DFT results

## Al$_{3}$As$_{2}$In$_{3}$N$_{4}$ [P3m1]
LDA results
density of states within about 0.4 eV of the Fermi energy: 0.150 states/eV per atom

## PtSe$_{4}$Ta [C2/c]
MS-B86bl results
remark: doubtful: the cell's symmetry or starting geometry may have kept it from a lower structure
density of states within about 0.4 eV of the Fermi energy: 0.462 states/eV per atom

## AlIr$_{3}$ [I4/mcm]
r2SCAN results
density of states within about 0.4 eV of the Fermi energy: 0.725 states/eV per atom

## Cu4AlInS6 [Cm], -2% uniaxial strain along [001]
HLE17 results
density of states within about 0.4 eV of the Fermi energy: 0.558 states/eV per atom

## Co$_{9}$TiVW [R3m]
mBEEF results
density of states within about 0.4 eV of the Fermi energy: 0.797 states/eV per atom

## CaOsFeO6 [P-31m], on the lattice of BaOsFeO6
PBEsol results
remark: doubtful
density of states within about 0.4 eV of the Fermi energy: 0.475 states/eV per atom

## P [Pa-3], at 4.5 GPa
HSE06+D3(BJ) results
remark: doubtful
density of states within about 0.4 eV of the Fermi energy: 0.231 states/eV per atom

## MnCo3Ni12 [P4/mmm]
HSE06 results
density of states within about 0.4 eV of the Fermi energy: 0.289 states/eV per atom
near-E$_{F}$ spin polarization: -31.36 %
largest on-site spin moment: 3.876 μ_B

## AgB$_{2}$Ba$_{2}$O$_{6}$ [C2/m]
PBEsol results
density of states within about 0.4 eV of the Fermi energy: 0.114 states/eV per atom

## NbSe$_{10}$Ta$_{4}$ [Cm]
HSE03 results
density of states within about 0.4 eV of the Fermi energy: 0.496 states/eV per atom

## HfRh [Pmma], in the NbRh lattice
HSE06 results
density of states within about 0.4 eV of the Fermi energy: 0.514 states/eV per atom

## TaWAl10 [P312]
optB86b-vdW+SOC results
density of states within about 0.4 eV of the Fermi energy: 0.366 states/eV per atom

## Ir$_{7}$Pb$_{6}$Y$_{4}$ [Im-3m]
PBEsol results
density of states within about 0.4 eV of the Fermi energy: 0.409 states/eV per atom

## TaNbPt4 [P-3m1]
r2SCAN+rVV10 results
density of states within about 0.4 eV of the Fermi energy: 1.018 states/eV per atom

## BiInSn [Fddd]
PBEsol results
density of states within about 0.4 eV of the Fermi energy: 0.514 states/eV per atom

## Ti5Pb3 [P63/mcm], -1.2% uniaxial strain along [0001]
rSCAN results
density of states within about 0.4 eV of the Fermi energy: 0.948 states/eV per atom

## AuGa$_{12}$PtSr$_{2}$ [I4/mmm], +3% biaxial strain parallel to (100), zero out-of-plane strain
HSE06 results
density of states within about 0.4 eV of the Fermi energy: 0.259 states/eV per atom
strain energy E$_{s}$: 16.94 meV/atom
mean in-plane stress σ$_{∥}$ (positive = tensile): 4.107 GPa

## AsSb$_{2}$Te [C2/m], [010]–[100] shear strain: +3%
PBEsol results
density of states within about 0.4 eV of the Fermi energy: 0.551 states/eV per atom
strain energy E$_{s}$: 1.884 meV/atom
σ$_{shear}$: 0.663 GPa

## Nb$_{2}$V$_{9}$ [C2/m], at 12 GPa
PBEsol results
density of states within about 0.4 eV of the Fermi energy: 1.471 states/eV per atom

## Al$_{10}$TiW [P312], +0.5% (0001) biaxial strain
PBEsol results
density of states within about 0.4 eV of the Fermi energy: 0.502 states/eV per atom
near-E$_{F}$ spin polarization: -4.41 %
strain energy E$_{s}$: 0.606 meV/atom
mean in-plane stress σ$_{∥}$ (positive = tensile): 1.166 GPa

## Fe$_{11}$Ir$_{4}$Mn [Pm-3m], +1.6% (001) biaxial strain
WC results
density of states within about 0.4 eV of the Fermi energy: 0.962 states/eV per atom
near-E$_{F}$ spin polarization: 6.86 %
largest on-site spin moment: 2.892 μ_B

## Cu$_{3}$Mo$_{13}$ [Amm2]
HSE06 results
density of states within about 0.4 eV of the Fermi energy: 0.584 states/eV per atom

## AuSnZr [Pnma], in the ZrCuSn lattice
r2SCAN results
density of states within about 0.4 eV of the Fermi energy: 0.378 states/eV per atom

## Ge$_{4}$Pt$_{7}$ [Imm2], in the Ni$_{7}$Ge$_{4}$ lattice
BEEF-vdW results
density of states within about 0.4 eV of the Fermi energy: 0.309 states/eV per atom